DFT results

## tetragonal CuNiCoMo (space group I-4m2, tetragonal), (100) face, film thickness 3.6 Å
DFT-PBE results
specific surface energy: 2.0 J/m2